Simulation summary

hydroxylated anatase TiO2(001) slab with 4.7 terminally bound OH per nm² of surface, P atom (bonded to 3 O and C) of intact adsorbed BuPO3H2, adsorption density 0.78 nm⁻²; r²SCAN+rVV10 (remark: the real surface's full reconstruction is left out); minimum P–O bond length: 1.52 Å; d_max(P–O): 1.57 Å; d(P–C): 1.78 Å; vertical distance above the highest heavy atom of the adsorbate-free surface: 1.6 Å